Computed values

compound	symmetry	theory	remark	ΔE_mix vs. Fm-3m GaN and Fm-3m GaP [meV per atom]
Ga2PN	P4/mmm	r²SCAN+SOC	doubtful: the cell and its end members may not have kept one structure	435.9
Ga4PN3	Pm-3m	r²SCAN	doubtful: the cell and its end members may not have kept one structure	407.2